RPBE//rev-vdW-DF2 gives the reaction Ru(hfac)2(CO)2* → Ru(CF3C(O)CC(CF3)O)(hfac)(CO)2* + H* on Ru(0001) precovered with 0.6 hfac per nm² (1.59 nm² cell, hfac: hexafluoroacetylacetonate) (remark: an adsorbed state may be short-lived; the reactant is unbound in this method, so this means little) an activation energy (E$_a$) relative to the adsorbed reactant state of 1.06 eV.